Simulation summary

Within r2SCAN+U+rVV10, V3IBr7 (Cm) is found to have an out-of-plane distance between a layer's outermost nuclei of 3.30 Å, a stacking period per layer in the parent crystal of 6.24 Å and a min. interlayer contact length of 3.78 Å. Within r2SCAN+rVV10, YPO4·2H2O (C2/c) is found to have an out-of-plane distance between a layer's outermost nuclei of 6.58 Å, a stacking period per layer in the parent crystal of 7.44 Å and a min. interlayer contact length of 1.71 Å. Within r2SCAN+rVV10, GeSiSe3 (P-31m) is found to have an out-of-plane distance between a layer's outermost nuclei of 3.51 Å, a strain ε of the layer when freed from the bulk of -0.2 %, a stacking period per layer in the parent crystal of 6.65 Å and a min. interlayer contact length of 3.72 Å. TlOsO3 (R-3) was studied in r2SCAN+rVV10, where its out-of-plane distance between a layer's outermost nuclei equals 5.06 Å, its strain ε of the layer when freed from the bulk equals -0.6 %, its stacking period per layer in the parent crystal equals 6.65 Å and its min. interlayer contact length equals 3.47 Å. V2S (P4/nmm) was studied in r2SCAN+rVV10, where its out-of-plane distance between a layer's outermost nuclei equals 6.38 Å, its strain ε of the layer when freed from the bulk equals 0.0 %, its stacking period per layer in the parent crystal equals 9.04 Å and its min. interlayer contact length equals 3.46 Å. Within r2SCAN+rVV10, Cr2ZrO8 (P-3m1) is found to have an out-of-plane distance between a layer's outermost nuclei of 6.60 Å, a strain ε of the layer when freed from the bulk of -0.8 %, a stacking period per layer in the parent crystal of 5.33 Å and a min. interlayer contact length of 3.00 Å. ZrTaTe4 (C2/m) was studied in r2SCAN+rVV10, where its out-of-plane distance between a layer's outermost nuclei equals 3.61 Å, its strain ε of the layer when freed from the bulk equals 0.0 %, its stacking period per layer in the parent crystal equals 6.81 Å and its min. interlayer contact length equals 3.87 Å. TiP2O6F2 (P-3) was studied in r2SCAN+rVV10, where its out-of-plane distance between a layer's outermost nuclei equals 6.14 Å, its strain ε of the layer when freed from the bulk equals -0.9 %, its stacking period per layer in the parent crystal equals 6.33 Å and its min. interlayer contact length equals 2.93 Å. C2H5LiS (P21/c) was studied in r2SCAN+rVV10, where its out-of-plane distance between a layer's outermost nuclei equals 6.69 Å, its stacking period per layer in the parent crystal equals 7.82 Å and its min. interlayer contact length equals 2.43 Å. C2H12ClNNa2O8P2 (P21/m) was studied in r2SCAN+rVV10, where its out-of-plane distance between a layer's outermost nuclei equals 11.34 Å, its stacking period per layer in the parent crystal equals 9.87 Å and its min. interlayer contact length equals 1.49 Å. Within r2SCAN+rVV10, Hf2TiS6 (C2/m) is found to have an out-of-plane distance between a layer's outermost nuclei of 2.93 Å, a strain ε of the layer when freed from the bulk of 0.0 %, a stacking period per layer in the parent crystal of 5.84 Å and a min. interlayer contact length of 3.58 Å. Within r2SCAN+rVV10, CaSO4·2H2O (C2/c) is found to have an out-of-plane distance between a layer's outermost nuclei of 6.69 Å, a stacking period per layer in the parent crystal of 7.51 Å and a min. interlayer contact length of 1.83 Å. ZnMn2O8 (P-3) was studied in r2SCAN+rVV10, where its out-of-plane distance between a layer's outermost nuclei equals 6.60 Å, its strain ε of the layer when freed from the bulk equals -0.5 %, its stacking period per layer in the parent crystal equals 6.82 Å and its min. interlayer contact length equals 2.88 Å. Within r2SCAN+rVV10, Ca2AgSi (R3m) is found to have an out-of-plane distance between a layer's outermost nuclei of 3.54 Å, a strain ε of the layer when freed from the bulk of 1.2 %, a stacking period per layer in the parent crystal of 7.19 Å and a min. interlayer contact length of 4.29 Å. Within r2SCAN+rVV10, Ba3Pt (Cmmm) is found to have an out-of-plane distance between a layer's outermost nuclei of 4.19 Å, a stacking period per layer in the parent crystal of 6.96 Å and a min. interlayer contact length of 4.23 Å. SrCaN (P3m1) was studied in r2SCAN+rVV10, where its out-of-plane distance between a layer's outermost nuclei equals 2.62 Å, its strain ε of the layer when freed from the bulk equals 0.4 %, its stacking period per layer in the parent crystal equals 6.70 Å and its min. interlayer contact length equals 4.61 Å. Within r2SCAN+rVV10, Ba2NiPt (R3m) is found to have an out-of-plane distance between a layer's outermost nuclei of 4.09 Å, a strain ε of the layer when freed from the bulk of 0.3 %, a stacking period per layer in the parent crystal of 8.43 Å and a min. interlayer contact length of 4.97 Å. Ga2S3 (R-3m) was studied in r2SCAN+rVV10, where its out-of-plane distance between a layer's outermost nuclei equals 5.66 Å, its strain ε of the layer when freed from the bulk equals 0.0 %, its stacking period per layer in the parent crystal equals 8.75 Å and its min. interlayer contact length equals 3.70 Å. BaGa2Br6 (R3) was studied in r2SCAN+rVV10, where its out-of-plane distance between a layer's outermost nuclei equals 4.22 Å, its strain ε of the layer when freed from the bulk equals 0.4 %, its stacking period per layer in the parent crystal equals 7.39 Å and its min. interlayer contact length equals 3.93 Å. Within r2SCAN+rVV10, Mg3Si4O10(O2) (Cc) is found to have an out-of-plane distance between a layer's outermost nuclei of 6.62 Å, a stacking period per layer in the parent crystal of 9.32 Å and a min. interlayer contact length of 3.03 Å. Hf2CBrCl (P3m1) was studied in r2SCAN+rVV10, where its out-of-plane distance between a layer's outermost nuclei equals 6.01 Å, its strain ε of the layer when freed from the bulk equals 0.0 %, its stacking period per layer in the parent crystal equals 9.17 Å and its min. interlayer contact length equals 3.72 Å. ZrTiSe4 (P2/m) was studied in r2SCAN+rVV10, where its out-of-plane distance between a layer's outermost nuclei equals 3.13 Å, its strain ε of the layer when freed from the bulk equals 0.0 %, its stacking period per layer in the parent crystal equals 6.11 Å and its min. interlayer contact length equals 3.65 Å. Within r2SCAN+rVV10, AlSnSe (R-3m) is found to have an out-of-plane distance between a layer's outermost nuclei of 8.48 Å, a strain ε of the layer when freed from the bulk of 0.0 %, a stacking period per layer in the parent crystal of 11.72 Å and a min. interlayer contact length of 4.01 Å. Cr2TaS6 (C2/m) was studied in r2SCAN+rVV10, where its out-of-plane distance between a layer's outermost nuclei equals 2.94 Å, its strain ε of the layer when freed from the bulk equals 0.0 %, its stacking period per layer in the parent crystal equals 5.95 Å and its min. interlayer contact length equals 3.54 Å. C10H10CaO8S2 (P-1) was studied in r2SCAN+rVV10, where its out-of-plane distance between a layer's outermost nuclei equals 5.79 Å, its stacking period per layer in the parent crystal equals 5.65 Å and its min. interlayer contact length equals 1.75 Å. Cd2ICl3 (C2/m) was studied in r2SCAN+rVV10, where its out-of-plane distance between a layer's outermost nuclei equals 4.08 Å, its stacking period per layer in the parent crystal equals 6.32 Å and its min. interlayer contact length equals 3.81 Å. Within r2SCAN+rVV10, PdSbSe4 (C2/m) is found to have an out-of-plane distance between a layer's outermost nuclei of 3.13 Å, a stacking period per layer in the parent crystal of 5.85 Å and a min. interlayer contact length of 3.56 Å. Ta2NiS6 (C2/m) was studied in r2SCAN+rVV10, where its out-of-plane distance between a layer's outermost nuclei equals 3.53 Å, its stacking period per layer in the parent crystal equals 5.90 Å and its min. interlayer contact length equals 3.39 Å. AlSe (C2/m) was studied in r2SCAN+rVV10, where its out-of-plane distance between a layer's outermost nuclei equals 3.19 Å, its stacking period per layer in the parent crystal equals 5.47 Å and its min. interlayer contact length equals 3.65 Å. YInS3 (Ama2) was studied in r2SCAN+rVV10, where its out-of-plane distance between a layer's outermost nuclei equals 7.53 Å, its stacking period per layer in the parent crystal equals 10.29 Å and its min. interlayer contact length equals 3.51 Å. C8H8CdN4S2 (C2/c) was studied in r2SCAN+rVV10, where its out-of-plane distance between a layer's outermost nuclei equals 6.25 Å, its stacking period per layer in the parent crystal equals 6.38 Å and its min. interlayer contact length equals 2.55 Å. Within r2SCAN+rVV10, C4H10N4Na2O7 (P-1) is found to have an out-of-plane distance between a layer's outermost nuclei of 11.36 Å, a stacking period per layer in the parent crystal of 9.25 Å and a min. interlayer contact length of 2.07 Å.